| Crystal | Case | Theory | Remark | Result |
|---|---|---|---|---|
| SiO2(101) (α-cristobalite, 4.9 single silanols/nm²) | band of the In-O stretch of OH bonded to In (one mode per cell) at the reacting site after the step In-O-H* + HfCl4 → In-O-HfCl3* + HCl (earlier: InMe3 binds at O-H and loses Me as CH4, then H2O replaces the grafted group's Me with OH, releasing CH4 (twice)), 1.6 nm² cell | rev-vdW-DF2 | such values missed their lab check in r2SCAN+rVV10; the product may have lower forms | harmonic wavenumber 546 cm-1 |
| clean Al(111) | band of the Al-N stretch of N bonded to Al and two C (mixed with the symmetric N-C stretch of CH3 bonded to N; one mode per cell) at the reacting site after the step Hf(NMe2)4 → Hf(NMe2)3* + NMe2*, 1.1 nm² cell | rev-vdW-DF2 | such values missed their lab check in r2SCAN+rVV10; the product may have lower forms | harmonic wavenumber 568 cm-1 |
| amorphous Si3N4 with 4.3 NH2 and 4.3 NH per nm² | band of the bend of NH bonded to two Si (the lower in wavenumber of 2 such; one mode per cell) at the reacting site before the step N-H* + Hf(NMe2)4 → N-Hf(NMe2)3* + HNMe2, 1.2 nm² cell | GGA-PBEsol | such values missed their lab check in r2SCAN+rVV10; one small patch, and a learned potential made the glass | harmonic wavenumber 1047 cm-1 |
| zircon-type ZrSiO4 | phosphorus at the silicon position adjacent to the hydrogen interstitial, charge 0, Cs symmetry, local vibrational mode: the 3rd highest of 5, a bend or wag of H across its bond to P | HSE06 at r²SCAN's lattice | may lie within the host's longitudinal optical band | harmonic wavenumber 1131 cm-1 |
| bare a-InGaZnO4 | band of the Al-O stretch of O bonded to Al and three Zn (mixed with the motion of the slab's own bonds; one mode per cell) at the reacting site before the step AlMe2* → AlMe* + Me* (earlier: AlMe3 monomer dissociates at its bond to Me), 1.2 nm² cell | r²SCAN+rVV10 | such values missed their lab check in r2SCAN+rVV10; one small patch, and a learned potential made the glass | harmonic wavenumber 669 cm-1; harmonic wavenumber with D in place of H 671 cm-1 |
| (-111) facet of monoclinic HfO2 hydroxylated to 2.3 terminal and 2.3 bridging OH sites per nm² | band of the Si-O stretch of O bonded to Hf and Si (one mode per cell) at the reacting site after the step O-H* + Si(nPr)Cl3 → O-Si(nPr)Cl2* + HCl, 1.3 nm² cell | r²SCAN+rVV10 | such values missed their lab check in r2SCAN+rVV10; the product may have lower forms | harmonic wavenumber 885 cm-1; harmonic wavenumber with D in place of H 878 cm-1 |
| otherwise H-saturated Si(110) surface | band of the rock of GeH2 bonded to Ge and Si (mixed with the rock of GeH3 bonded to Ge; one mode per cell) at the reacting site after the step Ge2H6(g) → Ge2H5* + H* (at two bonded surface atoms (bare Si and bare Si)), 1.3 nm² cell | r²SCAN+rVV10 | the product may have lower forms; less sure, as it couples to atoms that were held | harmonic wavenumber 318 cm-1; harmonic wavenumber with D in place of H 228 cm-1 |
| gallium nitride | iron at the gallium position adjacent to a nitrogen self-interstitial, charge 0, Cs symmetry, local vibrational mode: the 2nd highest of 4, mainly a stretch of Fe-N | HSE06 at r²SCAN's lattice | - | harmonic wavenumber 837 cm-1 |
| Ge(111), with one H on each top Ge atom | band of the Mo-Cl stretch of Cl bonded to Mo (mixed with the skeletal bend at Mo bonded to Cl, Ge and two O; one mode per cell) at the reacting site after the step Ge-H* + MoO2Cl2 → Ge-MoO2Cl* + HCl, 1.2 nm² cell | GGA-PBEsol | the product may have lower forms | harmonic wavenumber 435 cm-1 |
| clean Mo(110) | band of the umbrella of CH3 bonded to C (mixed with the antisymmetric deformation of CH3 bonded to C; the higher in wavenumber of 2 such; one mode per cell) at the reacting site before the step Et* → CH2=CH2* + H* (earlier: Et is adsorbed alone), 1.1 nm² cell | GGA-PBEsol | such values missed their lab check in r2SCAN+rVV10 | harmonic wavenumber 1559 cm-1 |
| clean Ir(111) | band of the skeletal bend at CH bonded to two C and Ir (mixed with the symmetric Ir-C stretch of CH bonded to two C and Ir; the 4th highest in wavenumber of 4 such; 2 modes per cell) at the reacting site after the step RuCp2 → Ru(C5H5)* + C5H5*, 1.0 nm² cell | GGA-PBEsol | such values missed their lab check in r2SCAN+rVV10; the product may have lower forms | harmonic wavenumber (intensity-weighted mean) 431 cm-1 |
| clean α-Al2O3(0001) surface | band of the antisymmetric C-H stretch of CH3 bonded to N (mixed with the antisymmetric C-H stretch of CH3 bonded to Si; the higher in wavenumber of 2 such; 2 modes per cell) at the reacting site after the step SiMe2(NMe2)2 → SiMe2(NMe2)* + NMe2*, 1.4 nm² cell | GGA-PBEsol | such values missed their lab check in r2SCAN+rVV10; other bonds also changed, which the equation doesn't show; the product may have lower forms | harmonic wavenumber (intensity-weighted mean) 3041 cm-1 |
| alpha-beryllium oxide | missing oxygen atom adjacent to the hydrogen interstitial, charge -1, Cs symmetry, local vibrational mode: the 3rd highest of 3 | r2SCAN meta-GGA | - | harmonic wavenumber 1497 cm-1; harmonic wavenumber (D in place of the defect's H) 1113 cm-1 |
| Ru(0001), with a quarter layer of O in hcp hollows (2×2) | band of the C-H stretch of CH3 bonded to C (the lower in wavenumber of 2 such; one mode per cell) at the reacting site after the step ZnEt2 → ZnEt* + Et*, 1.0 nm² cell | r²SCAN+rVV10 | such values missed their lab check in r2SCAN+rVV10; the product may have lower forms | harmonic wavenumber 2638 cm-1; anharmonic wavenumber (Morse estimate) 2506 cm-1; harmonic wavenumber with D in place of H 1927 cm-1 |